crystal & space group & system & functional & result \\
\hline
InAl2As2Sb & P3m1 & - & vdW-DF-cx & volume 27.4 Å³ per atom \\
B5P3As2 & R3m & +3% uniaxial strain along [0001] & GFN1-xTB (tight binding) & energy relative to the unstrained cell 11.69 meV/atom; uniaxial stress, positive in tension 9.877 GPa \\